| crystal | symmetry | functional | lightness in the CIE L*a*b* color space | a* value | b* | C* value in CIELAB color space |
|---|---|---|---|---|---|---|
| La2ScIr4Ge3 | P-4m2 | r²SCAN | 72 | -2 | -3 | 3 |